Simulation summary

zinc-blende GaP (F-43m), Ge_{P} center, q = -1, n_def = 1 × 10²⁰ cm⁻³, no scattering by free carriers; PBEsol (partly with r²SCAN force constants) + T-matrix and Boltzmann transport (remark: the same calculation in r2SCAN missed its lab check on dopants that give free carriers; the defect's scattering is probably a little low); 300 K lattice thermal conductivity with phonon MFPs boundary-limited to 20 nm 6.86 W m⁻¹ K⁻¹; 300 K lattice thermal conductivity with phonon MFPs boundary-limited to 100 nm 15.4 W m⁻¹ K⁻¹; 300 K lattice thermal conductivity with phonon MFPs boundary-limited to 1000 nm 32.1 W m⁻¹ K⁻¹
wurtzite AlN (P63mc), interstitial Ta, charge +5, no free-carrier scattering, 1e20 defects/cm³, averaged over directions; HSE06 (partly with r²SCAN force constants) + T-matrix and Boltzmann transport (remark: the same calculation in r2SCAN missed its lab check on dopants that give free carriers; the defect's scattering is probably a little low); 300 K lattice thermal conductivity with phonon MFPs boundary-limited to 20 nm 19.8 W m⁻¹ K⁻¹; 300 K lattice thermal conductivity with phonon MFPs boundary-limited to 100 nm 32.5 W m⁻¹ K⁻¹; 300 K lattice thermal conductivity with phonon MFPs boundary-limited to 1000 nm 45.2 W m⁻¹ K⁻¹
cubic BAs, Si_{B} center, q = +1, n_def = 1 × 10²⁰ cm⁻³, no scattering by free carriers; r²SCAN + T-matrix and Boltzmann transport (remark: this method missed its lab check on dopants that give free carriers); phonon thermal conductivity at 300 K with the defect's mass mismatch but unchanged force constants 852 W m⁻¹ K⁻¹; phonon thermal conductivity at 300 K with defect-induced force-constant changes but no mass difference 330 W m⁻¹ K⁻¹
zinc-blende BP (F-43m), Co_{B} center, 1 × 10²⁰ cm⁻³ defects in the +1 charge state, 1 unpaired electron each, excluding scattering by free carriers; r²SCAN + T-matrix and Boltzmann transport (remark: this method missed its lab check on dopants that give free carriers; leaves out scattering by the defect's spin or reorientation; rough, as its spin state depends on the k-points); phonon thermal conductivity at 300 K with the defect's mass mismatch but unchanged force constants 196 W m⁻¹ K⁻¹; phonon thermal conductivity at 300 K with defect-induced force-constant changes but no mass difference 112 W m⁻¹ K⁻¹
β-Ga2O3, V_O, orientation-averaged, tetracoordinated oxygen site, charge-neutral, 1×10²⁶ defects/m³; PBEsol (partly with r²SCAN force constants) + T-matrix and Boltzmann transport (remark: the same calculation in r2SCAN missed its lab check; a lower structure may have been missed; this charge state may not be the stable one); 300 K lattice thermal conductivity with phonon MFPs boundary-limited to 20 nm 5.09 W m⁻¹ K⁻¹; 300 K lattice thermal conductivity with phonon MFPs boundary-limited to 100 nm 7.76 W m⁻¹ K⁻¹; 300 K lattice thermal conductivity with phonon MFPs boundary-limited to 1000 nm 11.4 W m⁻¹ K⁻¹
ZnInGaO4 (R3m), P_{Ga} center, ordered structure, charge state +2, phonon-carrier scattering neglected, defect concentration 1×10²⁰ cm⁻³, directionally averaged; HSE06 (partly with r²SCAN force constants) + T-matrix and Boltzmann transport (remark: the same calculation in r2SCAN missed its lab check on dopants that give free carriers; the defect's scattering is probably a little low; the real, disordered material conducts heat much less well); 300 K lattice thermal conductivity with phonon MFPs boundary-limited to 20 nm 5.04 W m⁻¹ K⁻¹; 300 K lattice thermal conductivity with phonon MFPs boundary-limited to 100 nm 8.81 W m⁻¹ K⁻¹; 300 K lattice thermal conductivity with phonon MFPs boundary-limited to 1000 nm 14.9 W m⁻¹ K⁻¹
zinc-blende InP (F-43m), Sn_{In} center, q = +1, n_def = 1 × 10²⁰ cm⁻³, no scattering by free carriers; r²SCAN + T-matrix and Boltzmann transport (remark: this method missed its lab check on dopants that give free carriers); phonon thermal conductivity at 300 K with the defect's mass mismatch but unchanged force constants 63.9 W m⁻¹ K⁻¹
4H-SiC, H_{C} center, 4H, C k site, +1 charge state, off-center H, free-carrier scattering neglected, defect concentration 1×10²⁰ cm⁻³, directionally averaged; HSE06 (partly with r²SCAN force constants) + T-matrix and Boltzmann transport (remark: the same calculation in r2SCAN missed its lab check on dopants that give free carriers; from a small supercell, whose images affect the defect strongly; rough, as an atom is too loosely held to be harmonic); phonon thermal conductivity at 300 K with the defect's mass mismatch but unchanged force constants 449 W m⁻¹ K⁻¹
diamond-cubic Ge (Fd-3m), Ta on Ge's site, charge -1, 2 unpaired electrons, no free-carrier scattering; PBEsol (partly with r²SCAN force constants) + T-matrix and Boltzmann transport (remark: the same calculation in r2SCAN missed its lab check on dopants that give free carriers; leaves out scattering by the defect's spin or reorientation; from a small supercell, whose images affect the defect strongly; the host's gap nearly or wholly closes in this functional; sensitive to a small gap between the defect's levels); lattice thermal conductivity κ_L (300 K, 1e17 defects/cm³) 49.8 W m⁻¹ K⁻¹; κ_ph (T = 300 K, n_def = 1 × 10¹⁸ cm⁻³) 48.7 W m⁻¹ K⁻¹; lattice thermal conductivity κ_l (300 K, 1e19 defects/cm³) 42.2 W m⁻¹ K⁻¹; lattice thermal conductivity (LTC) with 1 × 10^20 defects/cm^3 at T = 300 K 26.4 W m⁻¹ K⁻¹; lattice thermal conductivity at 300 K for a defect concentration of 1 × 10²¹ cm⁻³ 10.3 W m⁻¹ K⁻¹
wurtzite ZnO, Se_{O} center, direction-averaged, at a neutral defect density of 1e20 cm^-3; HSE06 (partly with r²SCAN force constants) + T-matrix and Boltzmann transport (remark: the same calculation in r2SCAN missed its lab check); phonon thermal conductivity at 300 K with the defect's mass mismatch but unchanged force constants 46.5 W m⁻¹ K⁻¹; phonon thermal conductivity at 300 K with defect-induced force-constant changes but no mass difference 42.1 W m⁻¹ K⁻¹
wurtzite GaN (P63mc), F_{i} center, direction-averaged, defect charge -1, carrier-phonon scattering not included; HSE06 (partly with r²SCAN force constants) + T-matrix and Boltzmann transport (remark: the same calculation in r2SCAN missed its lab check on dopants that give free carriers; the defect's scattering is probably a little low); lattice thermal conductivity κ_L (300 K, 1e17 defects/cm³) 238 W m⁻¹ K⁻¹; κ_ph (T = 300 K, n_def = 1 × 10¹⁸ cm⁻³) 237 W m⁻¹ K⁻¹; lattice thermal conductivity κ_l (300 K, 1e19 defects/cm³) 226 W m⁻¹ K⁻¹; lattice thermal conductivity (LTC) with 1 × 10^20 defects/cm^3 at T = 300 K 167 W m⁻¹ K⁻¹; lattice thermal conductivity at 300 K for a defect concentration of 1 × 10²¹ cm⁻³ 70.8 W m⁻¹ K⁻¹
C (Fd-3m), Ca_{C} center, q = -2, n_def = 1 × 10²⁰ cm⁻³, no scattering by free carriers; r²SCAN + T-matrix and Boltzmann transport (remark: this method missed its lab check on dopants that give free carriers); phonon thermal conductivity at 300 K with the defect's mass mismatch but unchanged force constants 808 W m⁻¹ K⁻¹; phonon thermal conductivity at 300 K with defect-induced force-constant changes but no mass difference 503 W m⁻¹ K⁻¹
cubic In2O3, Be_{In} center, 1×10²⁰ cm⁻³ of Be_In defects with charge -1, C2 host site, relaxed off-site configuration, phonon scattering by free carriers ignored; PBEsol (partly with r²SCAN force constants) + T-matrix and Boltzmann transport (remark: the same calculation in r2SCAN missed its lab check on dopants that give free carriers); phonon thermal conductivity at 300 K with the defect's mass mismatch but unchanged force constants 12.2 W m⁻¹ K⁻¹
wurtzite BeO (P63mc), Cl_{O} center, q = +1, n_def = 1 × 10²⁰ cm⁻³, no scattering by free carriers; HSE06 (partly with r²SCAN force constants) + T-matrix and Boltzmann transport (remark: the same calculation in r2SCAN missed its lab check on dopants that give free carriers; the defect's scattering is probably a little low); 300 K lattice thermal conductivity k_⊥c 205 W m⁻¹ K⁻¹; lattice thermal conductivity along the c axis at 300 K 207 W m⁻¹ K⁻¹
zinc-blende InAs, P_{As} center, charge q = 0, n_def = 1×10²⁰ cm⁻³; HSE06 (partly with r²SCAN force constants) + T-matrix and Boltzmann transport (remark: the same calculation in r2SCAN missed its lab check); phonon thermal conductivity at 300 K with the defect's mass mismatch but unchanged force constants 25.5 W m⁻¹ K⁻¹; phonon thermal conductivity at 300 K with defect-induced force-constant changes but no mass difference 26.7 W m⁻¹ K⁻¹
zinc-blende AlP (F-43m), Sn_{Al} center, q = +1, n_def = 1 × 10²⁰ cm⁻³, no scattering by free carriers; PBEsol (partly with r²SCAN force constants) + T-matrix and Boltzmann transport (remark: the same calculation in r2SCAN missed its lab check on dopants that give free carriers; the defect's scattering is probably a little low); 300 K lattice thermal conductivity with phonon MFPs boundary-limited to 20 nm 9.63 W m⁻¹ K⁻¹; 300 K lattice thermal conductivity with phonon MFPs boundary-limited to 100 nm 18.1 W m⁻¹ K⁻¹; 300 K lattice thermal conductivity with phonon MFPs boundary-limited to 1000 nm 27.5 W m⁻¹ K⁻¹
α-Al2O3 (R-3c), Gd_{Al} center, direction-averaged, at a neutral defect density of 1e20 cm^-3; r²SCAN + T-matrix and Boltzmann transport (remark: this method missed its lab check; may not be converged in the phonon mesh); phonon thermal conductivity at 300 K with the defect's mass mismatch but unchanged force constants 28.6 W m⁻¹ K⁻¹; phonon thermal conductivity at 300 K with defect-induced force-constant changes but no mass difference 30.6 W m⁻¹ K⁻¹
monoclinic ZrO2 (P21/c), Sb on Zr's site, charge +1, no free-carrier scattering, averaged over directions; PBEsol (partly with r²SCAN force constants) + T-matrix and Boltzmann transport (remark: the same calculation in r2SCAN missed its lab check on dopants that give free carriers; the defect's scattering is probably a little low; the host's anharmonic force constants fit less well than usual); lattice thermal conductivity κ_L (300 K, 1e17 defects/cm³) 10.7 W m⁻¹ K⁻¹; κ_ph (T = 300 K, n_def = 1 × 10¹⁸ cm⁻³) 10.7 W m⁻¹ K⁻¹; lattice thermal conductivity κ_l (300 K, 1e19 defects/cm³) 10.4 W m⁻¹ K⁻¹; lattice thermal conductivity (LTC) with 1 × 10^20 defects/cm^3 at T = 300 K 8.99 W m⁻¹ K⁻¹; lattice thermal conductivity at 300 K for a defect concentration of 1 × 10²¹ cm⁻³ 5.37 W m⁻¹ K⁻¹
zinc-blende GaAs, Si_{i} center, q = +2, n_def = 1 × 10²⁰ cm⁻³, no scattering by free carriers; r²SCAN + T-matrix and Boltzmann transport (remark: this method missed its lab check on dopants that give free carriers; the defect's scattering is probably a little low); 300 K lattice thermal conductivity with phonon MFPs boundary-limited to 20 nm 5.18 W m⁻¹ K⁻¹; 300 K lattice thermal conductivity with phonon MFPs boundary-limited to 100 nm 10.0 W m⁻¹ K⁻¹; 300 K lattice thermal conductivity with phonon MFPs boundary-limited to 1000 nm 18.6 W m⁻¹ K⁻¹
β-Si3N4, P_{N} center, N(6h) site, charge state 0, P displaced off-site on relaxation, isotropic average; HSE06 (partly with r²SCAN force constants) + T-matrix and Boltzmann transport (remark: the same calculation in r2SCAN missed its lab check; may not be converged in the phonon mesh; this method makes the pure crystal's conductivity far too high); lattice thermal conductivity κ_L (300 K, 1e17 defects/cm³) 204 W m⁻¹ K⁻¹; κ_ph (T = 300 K, n_def = 1 × 10¹⁸ cm⁻³) 201 W m⁻¹ K⁻¹; lattice thermal conductivity κ_l (300 K, 1e19 defects/cm³) 177 W m⁻¹ K⁻¹; lattice thermal conductivity (LTC) with 1 × 10^20 defects/cm^3 at T = 300 K 104 W m⁻¹ K⁻¹; lattice thermal conductivity at 300 K for a defect concentration of 1 × 10²¹ cm⁻³ 43.5 W m⁻¹ K⁻¹
c-Si, Sc_{Si} center, 1×10²⁰ cm⁻³ defects in the +1 charge state, Sc displaced from the lattice site on relaxation, without phonon–carrier scattering; HSE06 (partly with r²SCAN force constants) + T-matrix and Boltzmann transport (remark: the same calculation in r2SCAN missed its lab check on dopants that give free carriers; rough, as its electronic state depends on the k-points; rough, as it relaxed to another structure than r2SCAN's; that move may be an artifact of one k-point; rough, as its distortion may be an artifact of one k-point); 300 K lattice thermal conductivity with phonon MFPs boundary-limited to 20 nm 11.0 W m⁻¹ K⁻¹; 300 K lattice thermal conductivity with phonon MFPs boundary-limited to 100 nm 18.1 W m⁻¹ K⁻¹; 300 K lattice thermal conductivity with phonon MFPs boundary-limited to 1000 nm 25.4 W m⁻¹ K⁻¹
zinc-blende AlAs (F-43m), C_{As} center, q = -1, n_def = 1 × 10²⁰ cm⁻³, no scattering by free carriers; r²SCAN + T-matrix and Boltzmann transport (remark: this method missed its lab check on dopants that give free carriers; the defect's scattering is probably a little low); phonon thermal conductivity at 300 K with defect-induced force-constant changes but no mass difference 57.7 W m⁻¹ K⁻¹
zinc-blende BN, Ta_{B} center, charge state 0, 2 unpaired spins, defect concentration 1e20 cm⁻³; PBEsol (partly with r²SCAN force constants) + T-matrix and Boltzmann transport (remark: the same calculation in r2SCAN missed its lab check; leaves out scattering by the defect's spin or reorientation; rough, as a distortion around the defect is nearly unstable; the force constants are rough); 300 K lattice thermal conductivity with phonon MFPs boundary-limited to 20 nm 55.9 W m⁻¹ K⁻¹; 300 K lattice thermal conductivity with phonon MFPs boundary-limited to 100 nm 134 W m⁻¹ K⁻¹; 300 K lattice thermal conductivity with phonon MFPs boundary-limited to 1000 nm 235 W m⁻¹ K⁻¹